When YFeCrO5 [No. 14] is calculated with r2SCAN+U, the shear modulus is 82.2 GPa, the Young's modulus is 214 GPa, the Poisson ratio is 0.30, the density is 5.15 g/cm³, the hydrostatic bulk modulus is 174 GPa and the universal anisotropy index is 0.32.

When Y8CuAg2 [No. 12] is calculated with r²SCAN, the shear modulus is 22.2 GPa, the Young's modulus is 58.3 GPa, the Poisson ratio is 0.31, the density is 5.44 g/cm³, the hydrostatic bulk modulus is 51.6 GPa and the universal anisotropy index is 0.66.

When LaMgGa3 [No. 63] is calculated with r²SCAN, the shear modulus is 38.1 GPa, the Young's modulus is 95.4 GPa, the Poisson ratio is 0.25, the density is 5.49 g/cm³, the hydrostatic bulk modulus is 63.2 GPa and the universal anisotropy index is 0.76.

We ran r²SCAN on YHf2Zn9 [No. 166] and found that its shear modulus is 61.1 GPa, its Young's modulus is 154 GPa, its Poisson ratio is 0.26, its density is 8.81 g/cm³, its hydrostatic bulk modulus is 107 GPa and its universal anisotropy index is 0.04.